compound  symmetry  system  method  RPA adsorption energy of CO [eV]
Hf2CN  R-3m, No. 166  (10-14) facet  RPA, on RPBE's structures  -0.47
hexagonal V2N  -  (11-21) facet  RPA, on RPBE's structures  -2.92